Computed values

Compound; System; Method; Remark; Electric quadrupole coupling constant C_Q of the O-17 nucleus [MHz]
amorphous-phase InGaZnO4; "O atom (bonded to 3 In and 1 Ga; 3.81 Å from the defect) at interstitial H (charge -1; as H on metal; nearest metals Zn at 1.7 Å, In at 1.9 Å, Zn at 2.4 Å, In at 3.1 Å and Ga at 3.5 Å)"; HSE06 on r2SCAN geometries; "such values missed their lab check; a learned potential made the glass; usually not the lowest form at this charge"; 2.34